Calculated properties

Mn6IrPt (P-6m2) by DFT (PBE) => lowest optical phonon at the zone centre (negative if imaginary) 48.06 cm⁻¹
MgZnIn4O8 (F-43m) by SevenNet-l3i5 (machine-learned potential) => lowest optical phonon at the zone centre (negative if imaginary) 77.78 cm⁻¹
gadolinium oxide (Gd2O3) (P-3m1), keeping the Y2O3 lattice by PET-OMat-S (machine-learned potential) => lowest optical phonon at the zone centre (negative if imaginary) 103.4 cm⁻¹
InAl3As3Sb (Ima2) by SevenNet-0 (machine-learned potential) => lowest optical phonon at the zone centre (negative if imaginary) 51.45 cm⁻¹